LaRh2Al2 (space group P4/nmm) was studied in DFT (r2SCAN), where its elastic constant (C11) equals 174 GPa, its elastic constant (C12) equals 89.7 GPa, its elastic constant (C13) equals 94.8 GPa, its elastic constant (C33) equals 168 GPa, its elastic constant (C44) equals 29.5 GPa and its elastic constant (C66) equals 37.9 GPa.
C₁₄H₁₀BrNS (space group P1̄, #2) was studied in r²SCAN+rVV10, where its quadrupole coupling size (S) equals 27.0 MHz, its highest NQR line (S) equals 14.7 MHz, its field gradient Vzz (Br) equals 72.7 ×10²¹ V/m², its field gradient's asymmetry (Br) equals 0.07, its quadrupole coupling size (Br) equals 543 MHz and its highest NQR line (Br) equals 272 MHz.
La3Cu4Au2 (space group C2/m) was studied in DFT (r2SCAN), where its shear modulus equals 18.8 GPa, its Young's modulus equals 52.1 GPa, its Poisson ratio equals 0.39, its density equals 8.95 g/cm³, its hydrostatic bulk modulus equals 74.8 GPa and its universal anisotropy index equals 0.44.
SbAs₃ (space group R3̄m, #166) was studied in r²SCAN+rVV10, where its interband ε2 (0.5 eV) equals 42, its interband ε2 (0.75 eV) equals 38, its interband ε2 (1 eV) equals 32, its interband ε2 (1.25 eV) equals 31, its interband ε2 (1.5 eV) equals 30 and its interband ε2 (2 eV) equals 24.
Within DFT (r2SCAN), AgHgF₄ (space group I4/mcm, #140) is found to have a nearest neighbours (Ag–F) of 2.10 Å and a nearest neighbours (Hg–F) of 2.39 Å.
TbFe₂Ge₂ (space group I4/mmm, #139) was studied in DFT (r2SCAN), where its mean Bader basin volume (Tb) equals 16.7 Å³, its mean Bader basin volume (Fe) equals 13.6 Å³ and its mean Bader basin volume (Ge) equals 19.8 Å³.
Within DFT (r2SCAN), Y₂Rh₃ZnGa₄ (space group P4̄m2, #115) is found to have a permittivity at 633 nm (ε1) of -7.7 and a permittivity at 633 nm (ε2) of 12.
La3CdAlS7 (space group P63) was studied in DFT (r2SCAN), where its electron effective mass equals 1.30 m_e.